Ni₃Ba in #194 | DFT-r2SCAN | width of hyperbolic range 0.51 eV | mean interband ε2 from 800 to 2500 nm 17
Rh₃Ni in #47 | DFT-r2SCAN | width of hyperbolic range 0.00 eV | mean interband ε2 from 800 to 2500 nm 92